We ran r²SCAN+rVV10 on InSb4Te7 in P-3m1 and found that its E_form is -0.17 eV/atom.

We ran r²SCAN+rVV10 on YSn₂O₃Cl in No. 129 and found that its E_form is -2.30 eV/atom.

When Ca₂WO₅ in No. 14 is calculated with DFT-HSE06, the E_form is -2.74 eV/atom.

When InMoO₄ in No. 164 is calculated with DFT-r2SCAN, the E_form is -1.91 eV/atom.

We ran DFT-PBEsol on CsSc₁₆Te₂₀ in No. 187 and found that its E_form is -1.24 eV/atom.

When beryllium aluminium silicate in No. 192 is calculated with DFT-r2SCAN, the E_form is -3.08 eV/atom. As measured, it has a formation enthalpy of -9007 kJ/mol (beryl, 298 K).

When CdF₂·2H₂O in No. 119 is calculated with r²SCAN+D4, the E_form is -1.52 eV/atom.

We ran DFT-r2SCAN on KCuNi2O6 in Cmcm and found that its E_form is -1.07 eV/atom.

We ran r²SCAN+rVV10 on zirconium silicon selenide in No. 139 and found that its E_form is -1.13 eV/atom.

We ran DFT-r2SCAN on NaTi₉Ta₄NS₂₅ in No. 143 and found that its E_form is -1.42 eV/atom.

We ran r²SCANh on MgAl₂SnN₄ in No. 82 and found that its E_form is -1.03 eV/atom.

When Hf₂HgBBi₂ in No. 12 is calculated with DFT-PBEsol, the E_form is -0.35 eV/atom.

We ran DFT-r2SCAN on HfMnHg in No. 129 and found that its E_form is -0.07 eV/atom.

When ZrW₂N₄ in No. 60 is calculated with DFT-r2SCAN, the E_form is -1.13 eV/atom.

When Li9La2Mg3As7 in P-6 is calculated with r²SCAN+rVV10, the E_form is -1.01 eV/atom.

When Na₂TcN in No. 71 is calculated with DFT-r2SCAN, the E_form is 0.17 eV/atom.